Calculated properties

NaCl-type ThP, (100) surface plane; r2SCAN meta-GGA; surface energy per unit area 0.95 J m⁻²
Bi₃B₄Br₅ in P1; r2SCAN+rVV10; theoretical density 5.55 g/cm^3; formation energy ΔE_cp relative to the most competing phases 32 meV/atom; E_coh 3.77 eV atom⁻¹
Si4P2S5 in P42/mcm, carriers: electrons; HSE06 hybrid DFT; HSE06 electron effective mass along the lightest direction 2.29 m_0; HSE06 electron effective mass along the heaviest direction 25.25 m_0; assured DOS mass m_d* for electrons from HSE06 3.77 m_0; HSE06 Fermi surface complexity factor for electrons 1.2; assured electron Fermi-surface complexity factor N_v*K* at the HSE06 level 1.2; smallest HSE06 direct gap between the first and second conduction bands near the band edge 0.00 eV
RhSiTe in Pbca; r2SCAN+rVV10; theoretical density 7.59 g/cm^3; formation energy ΔE_cp relative to the most competing phases -2 meV/atom; E_coh 4.95 eV atom⁻¹
Na₂Ta₃Ru₈In₂Sn₅ in P4/mmm; r2SCAN+rVV10; shear modulus 54 GPa; modulus of elasticity in tension 141 GPa
Y₂Zr₄C₅ClF in R3m, (0001) surface plane; r2SCAN+rVV10; surface energy per unit area 0.20 J m⁻²
Mg2Sc2Zr6C3N7 in Cmmm, dilute Cu solute; r2SCAN meta-GGA; dissolution energy of copper 3.21 eV; ΔH_sol(Cu) at saturation 3.35 eV; ΔV_rel(Cu) 10.7 Å³; excess of the dissolution enthalpy at saturation over its element-referenced value 0.14 eV
Hf₁₆AgC₁₂S₈ in R3m; r2SCAN meta-GGA; magnetization M 0.00 μB per atom
Bi₂TiO₅ in Cmc2₁, neutral O vacancy (V_{O}), under oxygen-rich conditions; r2SCAN meta-GGA; E_f 3.69 eV
V₂TeO₇ in P2₁2₁2₁; r2SCAN meta-GGA; high-frequency dielectric constant ε_∞ (r2SCAN) 4.19
V2O5·3H2O in P1; r2SCAN meta-GGA; theoretical density 2.33 g/cm^3; formation energy ΔE_cp relative to the most competing phases 40 meV/atom; E_coh 4.51 eV atom⁻¹; vs lab value: V2O5(H2O)3 (navajoite): density = 2.56 g/cm³
ThCr2Si2-type SmIr₂Si₂, (001) surface plane, same facet, different termination; r2SCAN meta-GGA; surface energy per unit area 1.73 J m⁻²
BiSb₃Te₆ in R3̄m, (0001) surface plane; band alignment in G0W0 (on r2SCAN's bands); G₀W₀ ionisation potential (IP) 5.36 eV; depth of the G0W0 conduction band minimum below the vacuum level at the most stable surface 4.74 eV
NaSr₂LaMg₄Be₄Al₈N₁₆ in I4̄, (210) surface plane; r2SCAN meta-GGA; surface energy per unit area 1.28 J m⁻²
Ta₂NbB₆ in P6/mmm; r2SCAN meta-GGA; theoretical density 10.48 g/cm^3; formation energy ΔE_cp relative to the most competing phases 44 meV/atom; E_coh 7.32 eV atom⁻¹; total DOS at the Fermi energy 0.34 per eV per atom
half-Heusler ScNiSb; r2SCAN+rVV10; shear modulus 76 GPa; modulus of elasticity in tension 188 GPa
K₃NaO in Pm3̄m; r2SCAN meta-GGA; bulk elastic modulus 13 GPa
CdP₂O₄F₄ in P2/c; r2SCAN+rVV10; theoretical direct band gap 5.30 eV
NpB2C in R-3m; r2SCAN meta-GGA; theoretical density 9.88 g/cm^3; formation energy ΔE_cp relative to the most competing phases -18 meV/atom; E_coh 6.60 eV atom⁻¹; total DOS at the Fermi energy 0.33 per eV per atom
In2Si2O7 in Fd-3m; r2SCAN meta-GGA; shear modulus 109 GPa; modulus of elasticity in tension 287 GPa
TaV₂Si in P4₂/mmc; r2SCAN meta-GGA; ΔH_f -0.36 eV atom⁻¹
aragonite-type NdBO₃, ion: Cu, by: interstitial, directions: 1; a search for hops corrected in HSE06 (with a learned potential, which alone relaxed some or all structures); copper interstitial migration energy along the most favorable pathway (HSE06) 1.41 eV
Ba₃PO₂N₂H in C2/c; r2SCAN meta-GGA; fixed-lattice temperature coefficient of the bandgap dE_g/dT around 300 K using r2SCAN phonons -0.865 meV/K
Lu2OsAl3 in R-3m, (01-12) surface; r2SCAN meta-GGA; surface energy per unit area 1.71 J m⁻²